Compound  Space group  System  Theory  Result
intermetallic Ba2LaAg6 (10-10)  P6/mmm  14.4 Å film  r2SCAN+SOC  electron work function 2.9 eV
Cs2AgAuCl6  I4/mmm  (100) surface, 3.6 Å film  DFT (LDA)  ionization energy 5.9 eV